Compound & Symmetry & Case & Method & Formation enthalpy [eV] \\
\hline
trigonal molybdenum monophosphide & P3m1 & V$_{Mo}^{0}$ defect, 36-atom supercell, P-rich conditions & PET-MAD-S 1.6 (machine-learned potential) & 0.4 \\